Calculated properties

Task: estimate the PBEsol, with independent particles result for Cu (Fm-3m) (gap: HSE06, wavelength: 193, period: 100, width: 30, height: 150).
Answer: film's refractive index n at 193 nm 1.11 and film's extinction coefficient k at 193 nm 1.59

Task: estimate the PBEsol, with independent particles result for BiHgSb (Cm) (gap: HSE06, wavelength: 193, period: 100, width: 30, height: 150).
Answer: film's refractive index n at 193 nm 0.90 and film's extinction coefficient k at 193 nm 1.77

Q: What does r²SCAN, with independent particles give for Br4CuTl2 (P4/mmm) (gap: own, wavelength: 193, period: 100, width: 30, height: 150)?
A: The film's refractive index n at 193 nm is 1.72 and the film's extinction coefficient k at 193 nm is 1.33.

Task: estimate the r²SCAN, with independent particles result for Li2Ti3NbN6 (C2/m) (gap: HSE06, wavelength: 193, period: 100, width: 30, height: 150).
Answer: film's refractive index n at 193 nm 2.33 and film's extinction coefficient k at 193 nm 2.05

Q: What does r²SCAN with the gap of G0W0@r²SCAN, with independent particles give for pseudowollastonite-type SrGeO3 (C2/c) (gap: G0W0, wavelength: 193, period: 100, width: 30, height: 150)?
A: The film's refractive index n at 193 nm is 1.87 and the film's extinction coefficient k at 193 nm is 0.00.

Q: What does PBEsol, with independent particles give for C2FeHo (Amm2) (gap: HSE06, wavelength: 193, period: 100, width: 30, height: 150)?
A: The film's refractive index n at 193 nm is 1.91 and the film's extinction coefficient k at 193 nm is 1.68.

Q: What does r²SCAN with the gap of G0W0@r²SCAN, with independent particles give for monoclinic wolframite scandium niobate (gap: G0W0, wavelength: 193, period: 100, width: 30, height: 150)?
A: The film's refractive index n at 193 nm is 3.11 and the film's extinction coefficient k at 193 nm is 1.01.

Task: estimate the r²SCAN+rVV10 with the gap of HSE06, with independent particles result for stannite CdCu2SnTe4 (gap: HSE06, wavelength: 193, period: 100, width: 30, height: 150).
Answer: film's refractive index n at 193 nm 1.93 and film's extinction coefficient k at 193 nm 2.22

Q: What does r²SCAN+U, with independent particles give for zircon-type CrLuO4 (gap: own, wavelength: 193, period: 100, width: 30, height: 150)?
A: The film's refractive index n at 193 nm is 2.08 and the film's extinction coefficient k at 193 nm is 1.24.

Task: estimate the r²SCAN+rVV10 with the gap of G0W0@r²SCAN, with independent particles result for ordered Ga0.75Al0.25P (P-43m) (gap: G0W0, wavelength: 193, period: 100, width: 30, height: 150).
Answer: film's refractive index n at 193 nm 2.20 and film's extinction coefficient k at 193 nm 2.94

Q: What does r²SCAN with the gap of HSE06, with independent particles give for Sr3MoN4 (C2/c) (gap: HSE06, wavelength: 193, period: 100, width: 30, height: 240)?
A: The film's refractive index n at 193 nm is 2.25 and the film's extinction coefficient k at 193 nm is 1.26.

Q: What does r²SCAN, with independent particles give for Co3Fe8 (C2/m) (gap: HSE06, wavelength: 193, period: 100, width: 30, height: 150)?
A: The film's refractive index n at 193 nm is 0.86 and the film's extinction coefficient k at 193 nm is 1.59.

Q: What does PBEsol, with independent particles give for indium monotelluride (Fm-3m) (gap: HSE06, wavelength: 193, period: 100, width: 30, height: 150)?
A: The film's refractive index n at 193 nm is 1.22 and the film's extinction coefficient k at 193 nm is 2.17.

Q: What does PBEsol, with independent particles give for Ag3Sc4Zn (P4/mmm) (gap: HSE06, wavelength: 193, period: 100, width: 30, height: 150)?
A: The film's refractive index n at 193 nm is 1.71 and the film's extinction coefficient k at 193 nm is 2.48.

Task: estimate the r²SCAN, with independent particles result for Ba3InO (Imma) (gap: HSE06, wavelength: 193, period: 100, width: 30, height: 150).
Answer: film's refractive index n at 193 nm 1.03 and film's extinction coefficient k at 193 nm 0.85

Q: What does r²SCAN, with independent particles give for Sb4Te3 (R-3m) (gap: HSE06, wavelength: 193, period: 100, width: 30, height: 150)?
A: The film's refractive index n at 193 nm is 1.26 and the film's extinction coefficient k at 193 nm is 1.37.

Q: What does r²SCAN, with independent particles give for GaO6TaTi (P42nm) (gap: own, wavelength: 193, period: 100, width: 30, height: 150)?
A: The film's refractive index n at 193 nm is 2.00 and the film's extinction coefficient k at 193 nm is 1.13.

Task: estimate the r²SCAN, with independent particles result for BaBiRh (C2/m) (gap: HSE06, wavelength: 193, period: 100, width: 30, height: 150).
Answer: film's refractive index n at 193 nm 1.52 and film's extinction coefficient k at 193 nm 1.84

Q: What does r²SCAN, with independent particles give for Co24Pt5 (I4/m) (gap: HSE06, wavelength: 193, period: 100, width: 30, height: 150)?
A: The film's refractive index n at 193 nm is 1.27 and the film's extinction coefficient k at 193 nm is 1.75.

Q: What does r²SCAN, with independent particles give for AlGaMg (Pnma) (gap: HSE06, wavelength: 193, period: 100, width: 30, height: 300)?
A: The film's refractive index n at 193 nm is 0.29 and the film's extinction coefficient k at 193 nm is 2.16.

Q: What does r²SCAN+rVV10, with independent particles give for V6O11 (P-1) (gap: HSE06, wavelength: 193, period: 100, width: 30, height: 250)?
A: The film's refractive index n at 193 nm is 2.15 and the film's extinction coefficient k at 193 nm is 1.22.